DFT results

* H₂O₂-mediated oxidation of the Si–Si bond of SiF₃-Si(SiH₃)(GeH₃)₂ (a molecular model of SiGe) in water, 3 further explicit waters, etchant at 1 mol/L, multistep oxidation: LC-ωPBE-D3(BJ)/SMD//B3LYP-D4 (remark: this method missed its lab check; the change with temperature is unreliable) lg(k/s⁻¹) per bond from Eyring theory at 80 °C and c(etchant) = 1 mol/L -1.5
* the aqueous cleavage of the Si-O bond of Si(OH)F2-OH by HF, 3 further explicit waters, etchant at 1 mol/L, associative path: ωB97M-V/SMD//B3LYP-D4 (remark: this method missed its lab check; in ωB97M-V/SMD it lies below a neighboring minimum, so is no barrier from that side) Gibbs free energy of the second transition state (H transfer) relative to the separated reactants at 25 °C 10.4 kJ/mol